Calculated properties

According to harmonic transition-state theory on r2SCAN+rVV10//rev-vdW-DF2, the reaction Ta(C2H5)F4* → TaF4* + C2H5* on Al-terminated Al3Ta(110) (remark: the same calculation in rev-vdW-DF2 missed its lab check on barriers; the saddle has no imaginary mode on a rigid slab; the saddle is mainly another motion than the bond's breaking) has a base-10 logarithm of the forward reaction rate constant in s⁻¹ at 200 °C of 6.6, a base-10 logarithm of the forward reaction rate constant in s⁻¹ at 300 °C of 7.7, a base-10 logarithm of the forward reaction rate constant in s⁻¹ at 400 °C of 8.5 and a log10 of the reverse rate constant in s⁻¹ at 300 °C, per site at unit coverages of 7.3. At the r2SCAN+SOC level, Nb₃S₄ in P6₃/m (r²SCAN geometry) shows a ρ₀λ product along a (constant mean free path approximation) of 106 ×10⁻¹⁶ Ω m², a ρλ along the c axis at constant λ of 18.5 ×10⁻¹⁶ Ω m² and a resistivity-mean free path product ρλ in the constant-λ approximation (from the orientationally averaged conductivity) of 41.2 ×10⁻¹⁶ Ω m². According to DD-PBE0 on HSE06 geometries, a carbon–arsenic defect pair (Cᵢ–As(Si)) in 4H-SiC in P6₃mc (4H polytype, charge 0, spin 1/2, on the hexagonal site of Si, about Cs symmetry, nucleus: Si with 5 C at 1.85 to 2.16 Å, 2.16 Å from the atom with the most spin, mean of 2 alike) (remark: the isotropic part lacks core polarization) has an isotropic ²⁹Si hyperfine parameter A_iso of -39.0 MHz and an axial spin-dipolar term b of the ²⁹Si A-tensor (A∥ = a_iso + 2b) of -2.77 MHz. At the r2SCAN meta-GGA level, the Cu(fcc)/W(bcc, 7 ML)/Cu(fcc) stack in the (111)/(110)/(111) orientation (bottom-to-top order, 9:7:9 commensurate interface supercell (surface cells per layer), max. strain 1.7%, layer-to-layer twist of close-packed rows 7°, then 7°, top electrode twinned with respect to the bottom one) (remark: an idealized interface) shows an out-of-plane separation Δz between adjacent W and upper Cu layers of 2.24 Å and a minimum W–Cu distance between the W and the top Cu of 2.61 Å.